Crystal, Symmetry, Method, Result
RhMg2Ge2, "P4/mbm, no. 127", r2SCAN, ⟨q_Bader⟩(Mg) 1.62 e; ⟨q_Bader⟩(Rh) -1.03 e; ⟨q_Bader⟩(Ge) -1.11 e
RbHg2TcBr8, P-1, r²SCAN+rVV10, ⟨q_Bader⟩(Rb) 0.87 e; ⟨q_Bader⟩(Hg) 0.70 e; ⟨q_Bader⟩(Tc) 1.24 e; ⟨q_Bader⟩(Br) -0.44 e
Na3Sr3GaP4, P63mc, r²SCAN+rVV10, ⟨q_Bader⟩(Na) 0.81 e; ⟨q_Bader⟩(Sr) 1.40 e; ⟨q_Bader⟩(Ga) 0.66 e; ⟨q_Bader⟩(P) -1.82 e
PuNa2Te3, "C2/m, no. 12", r²SCAN+rVV10, ⟨q_Bader⟩(Na) 0.85 e; ⟨q_Bader⟩(Pu) 1.64 e; ⟨q_Bader⟩(Te) -1.11 e
C3H7N3O5, "C2/c, no. 15", r²SCAN+rVV10, ⟨q_Bader⟩(C) 2.04 e; ⟨q_Bader⟩(H) 0.60 e; ⟨q_Bader⟩(O) -1.25 e; ⟨q_Bader⟩(N) -1.35 e
C10H12CuN4O6, "P-1, no. 2", r²SCAN+rVV10, ⟨q_Bader⟩(Cu) 1.19 e; ⟨q_Bader⟩(C) 0.74 e; ⟨q_Bader⟩(O) -1.25 e; ⟨q_Bader⟩(N) -1.32 e; ⟨q_Bader⟩(H) 0.35 e
Zn3AuSc6, "P21/m, no. 11", r2SCAN, ⟨q_Bader⟩(Sc) 1.38 e; ⟨q_Bader⟩(Au) -2.82 e; ⟨q_Bader⟩(Zn) -1.82 e
FeSm2LiO6, "R-3, no. 148", r²SCAN+U, ⟨q_Bader⟩(Li) 0.90 e; ⟨q_Bader⟩(Sm) 2.21 e; ⟨q_Bader⟩(Fe) 1.99 e; ⟨q_Bader⟩(O) -1.22 e